Computed values

[at 0 K, r2SCAN] rhombohedral Al2BiLaO6 [R3, No. 146]: maximum clamped Pockels coefficient r^S = 13.24 pm/V, maximum clamped electro-optic figure of merit n³r = 149.0 pm/V, max. n³r^S/ε (ε parallel to the field) = 3.38 pm/V
[at 0 K, r2SCAN] monoclinic GaLiTeS [Cc, No. 9]: maximum clamped Pockels coefficient r^S = 5.84 pm/V, maximum clamped electro-optic figure of merit n³r = 81.9 pm/V, clamped n³r/ε in the optimal direction (ε parallel to the applied field) = 9.41 pm/V
[at 0 K, r2SCAN+rVV10] monoclinic BaI4 [Cm, No. 8]: maximum clamped Pockels coefficient r^S = 14.91 pm/V, maximum clamped electro-optic figure of merit n³r = 348.2 pm/V, clamped n³r/ε in the optimal direction (ε parallel to the applied field) = 17.96 pm/V
[at 0 K, r2SCAN] LiAsP2O7 [P1]: maximum clamped Pockels coefficient r^S = 21.18 pm/V, maximum clamped electro-optic figure of merit n³r = 120.7 pm/V, max. n³r^S/ε (ε parallel to the field) = 7.44 pm/V
[at 0 K, r2SCAN+rVV10] NaSrAs [P-62m]: maximum clamped Pockels coefficient r^S = 2.26 pm/V, maximum clamped electro-optic figure of merit n³r = 44.6 pm/V, clamped n³r/ε in the optimal direction (ε parallel to the applied field) = 2.92 pm/V
[at 0 K, r2SCAN] orthorhombic TaLaO4 [Cmc2_1, No. 36]: maximum clamped Pockels coefficient r^S = 14.52 pm/V, maximum clamped electro-optic figure of merit n³r = 149.5 pm/V, max. n³r^S/ε (ε parallel to the field) = 3.60 pm/V
[at 0 K, r2SCAN] tetragonal BiSrO2I [I4mm, No. 107]: maximum clamped Pockels coefficient r^S = 8.81 pm/V, maximum clamped electro-optic figure of merit n³r = 91.5 pm/V, max. n³r^S/ε (ε parallel to the field) = 5.91 pm/V
[at 0 K, r2SCAN+rVV10] CaB2N2H10 [C2]: maximum clamped Pockels coefficient r^S = 1.15 pm/V, maximum clamped electro-optic figure of merit n³r = 5.4 pm/V, clamped n³r/ε in the optimal direction (ε parallel to the applied field) = 0.94 pm/V